Simulation summary

La2NiPdSi4 [Amm2]
functional: DFT-r2SCAN
states at the Fermi level: 0.41 per eV per atom

Mg4TiRh5 [P4/mmm]
functional: DFT-r2SCAN
states at the Fermi level: 0.40 per eV per atom

NbVW14 [Cmmm]
functional: DFT-r2SCAN
states at the Fermi level: 0.37 per eV per atom

Gd4PdCd [F-43m]
functional: DFT-r2SCAN
states at the Fermi level: 0.77 per eV per atom

Ba2Bi2O5 [P4/mmm]
functional: DFT-r2SCAN
states at the Fermi level: 0.050 per eV per atom

Y2Pd3CuGa4 [P-4m2]
functional: DFT-r2SCAN
states at the Fermi level: 0.59 per eV per atom

La3P2Te [Immm]
functional: r²SCAN+rVV10
states at the Fermi level: 0.32 per eV per atom

BaScZn2 [P4/mmm]
functional: DFT-r2SCAN
states at the Fermi level: 0.60 per eV per atom

Zr5Si2Sb2 [Cmce]
functional: DFT-r2SCAN
states at the Fermi level: 0.48 per eV per atom

Hf3Ti3CoAs2 [P-62m]
functional: DFT-r2SCAN
states at the Fermi level: 0.76 per eV per atom

Sr2Au3In4Sn [P-4m2]
functional: DFT-r2SCAN
states at the Fermi level: 0.39 per eV per atom

Ti2Ni9Al [P4/mmm]
functional: DFT-r2SCAN
states at the Fermi level: 0.43 per eV per atom